RuPS (P2_1/c) was studied in r²SCAN, where its field gradient Vzz (S) equals -6.27 ×10²¹ V/m², its field gradient's asymmetry (S) equals 0.54, its quadrupole coupling size (S) equals 10.5 MHz and its highest NQR line (S) equals 5.51 MHz. Ce4N2Te2S (C2/m) was studied in r²SCAN, where its field gradient Vzz (S) equals -1.67 ×10²¹ V/m², its field gradient's asymmetry (S) equals 0.95, its quadrupole coupling size (S) equals 2.81 MHz and its highest NQR line (S) equals 1.60 MHz. Ba2CuZn2 (C2/m) was studied in r²SCAN, where its field gradient Vzz (Cu) equals 4.55 ×10²¹ V/m², its field gradient's asymmetry (Cu) equals 0.14, its quadrupole coupling size (Cu) equals 24.2 MHz and its highest NQR line (Cu) equals 12.2 MHz. Within r²SCAN, TiMoC2 (R3m) is found to have a field gradient Vzz (Ti) of -1.21 ×10²¹ V/m², a field gradient's asymmetry (Ti) of 0.00, a quadrupole coupling size (Ti) of 7.24 MHz, a highest NQR line (Ti) of 1.55 MHz, a field gradient Vzz (Mo) of -7.32 ×10²¹ V/m² and a field gradient's asymmetry (Mo) of 0.00.